First-principles data

BeCu2GeSe4 [I-42m, No. 121] / r2SCAN+rVV10 (remark: doubtful: the gap is so narrow that the bands may be crossed or inverted) / calculated band gap: 0.05 eV
ZrZnAl2 intermetallic [P4/mmm, No. 123], at 1.5 GPa / MS2 / density of states N(E) averaged over approximately EF ± 0.2 eV: 0.240 states/eV per atom / Fermi-surface average of vF: 8.495 10⁵ m/s
ordered In0.6Ga0.4N [R3m, No. 160] / PET-OMAD-S (machine-learned potential) / mean atomic volume: 13.9 A^3/atom
Y3Zn2CdIn6 intermetallic [C2/m, No. 12], +2% uniaxial strain along [010] / r2SCAN / longest Y–X distance (X = first-shell neighbor): 3.260 angstrom / average transverse strain: -0.418 %
MgCdHgTe3 [Cm] / PBEsol+D3(BJ) / electron effective mass m*: 0.06 m0
tantalum copper germanide (TaCuGe) [P4/nmm, No. 129] / SevenNet-l3i5 (machine-learned potential) / incompressibility: 169 GPa
Bi2O2S [Pnnm, No. 58], +1% uniaxial strain along [001], other dimensions held / r2SCAN / elastic strain energy: 0.830 meV/atom / σ (uniaxial, tension positive): 1.451 GPa
BaMgMoO6Sr [F-43m, No. 216] / EV93 (remark: doubtful) / orientationally averaged effective hole mass (harmonic average): 1.573 m0
MgCN2 [R-3m] / HSE06 / calculated band gap: 5.05 eV
NbRh2Al intermetallic [Fm-3m, No. 225] / r2SCAN / mean atomic volume: 14.9 A^3/atom
ClI3MgRb2 [Immm, No. 71] / PBEsol / incompressibility: 17 GPa
AsP5 [Cm, No. 8] / HSE06+D3(BJ) (remark: doubtful) / electron effective mass m*: 0.28 m0
MnZn4 [Im-3m] / PBEsol (remark: not the ground state) / incompressibility: 62 GPa
tantalum vanadium molybdenum oxide (TaV2MoO6) [R3, No. 146] / r2SCAN (remark: doubtful) / mean atomic volume: 11.0 A^3/atom
rubidium lithium tungsten oxide (RbLiWO4) [I-4, No. 82] / HSE06 / mean atomic volume: 19.2 A^3/atom
ordered In0.5Al0.5P0.5Sb0.5 [R3m, No. 160] / TM (remark: doubtful: it includes the strain energy of another functional's geometry) / formation energy from the elements: -0.07 eV per atom